DFT results

When Hf6AuIn (Pm-3) is calculated with r²SCAN, the formation energy is -0.22 eV/atom.

We ran r²SCAN on BaNi2As4 (Immm) and found that its formation energy is -0.55 eV/atom.

When C14H8N2O8 (Aea2) is calculated with r²SCAN+rVV10, the formation energy is -0.49 eV/atom.

When Ag5ZnAl6 (C2/m) is calculated with r²SCAN, the formation energy is -0.01 eV/atom.

We ran r²SCAN on LaPO4 (P6222) and found that its formation energy is -3.26 eV/atom. Experiment gives LaPO4 (monoclinic, P21/c) a formation enthalpy of -1912.5 kJ/mol (298 K).

We ran r²SCAN+rVV10 on C22H32MnN12O10 (P-1) and found that its formation energy is -0.38 eV/atom.

When ZrPd6Ag (P4/mmm) is calculated with r²SCAN, the formation energy is -0.47 eV/atom.

We ran r²SCAN+rVV10 on C14H14N2O3 (P-1) and found that its formation energy is -0.21 eV/atom.

We ran r²SCAN on CaPd3Ge (P4mm) and found that its formation energy is -0.70 eV/atom.

We ran r²SCAN on MnRhZn6 (Fm-3m) and found that its formation energy is -0.22 eV/atom.

We ran r²SCAN on Tm2O3 (C2/m) and found that its formation energy is -3.98 eV/atom. As measured, Tm2O3 (Ia-3) has a formation enthalpy of -3.9382 eV/atom (298 K).

We ran r²SCAN+rVV10 on AgInBi (F-43m) and found that its formation energy is 0.07 eV/atom.

We ran r²SCAN+rVV10 on C8H12N2O3 (P21) and found that its formation energy is -0.33 eV/atom.

When CoNi8 (I4/mmm) is calculated with r²SCAN, the formation energy is -0.01 eV/atom.

We ran r²SCAN on Ca3Pt2Sn4 (C2/m) and found that its formation energy is -0.80 eV/atom.

When Pd2ZnAl2 (P-3m1) is calculated with r²SCAN, the formation energy is -0.67 eV/atom.

We ran r²SCAN on Sr2CuO2(CO3) (I4/m) and found that its formation energy is -2.21 eV/atom.

When Li2SrTiO4 (P3121) is calculated with r²SCAN, the formation energy is -2.93 eV/atom.

When YCo3Si7 (R-3c) is calculated with r²SCAN, the formation energy is -0.45 eV/atom.

When La3NiRu (Pmmn) is calculated with r²SCAN, the formation energy is -0.21 eV/atom.

We ran r²SCAN on PrDyCrN4 (P21/m) and found that its formation energy is -1.29 eV/atom.

When NbMoB2 (Pmc21) is calculated with r²SCAN, the formation energy is -0.68 eV/atom.

We ran r²SCAN on YPt7Sn2Ge2 (I4/mmm) and found that its formation energy is -0.62 eV/atom.

When Sr2Ag4ZnGa3 (P-4m2) is calculated with r²SCAN, the formation energy is -0.29 eV/atom.

We ran r²SCAN on PdSe (R3m) and found that its formation energy is -0.33 eV/atom.

We ran r²SCAN on BaRuIrAs2 (I-4m2) and found that its formation energy is -0.82 eV/atom.

We ran r²SCAN on SrGeP2 (C2/c) and found that its formation energy is -0.70 eV/atom.

When Ni6OF11 (P1) is calculated with r²SCAN+U, the formation energy is -2.15 eV/atom.

We ran r²SCAN on anti-Ruddlesden–Popper Ca4As2O (I4/mmm) and found that its formation energy is -1.95 eV/atom.

When Eu2Ni4GeSi3 (P4mm) is calculated with r²SCAN, the formation energy is -0.67 eV/atom.

We ran r²SCAN+U+rVV10 on CsMnPuCl6 (P312) and found that its formation energy is -2.11 eV/atom.

When CaC12 (P6/mmm) is calculated with r²SCAN+rVV10, the formation energy is -0.03 eV/atom.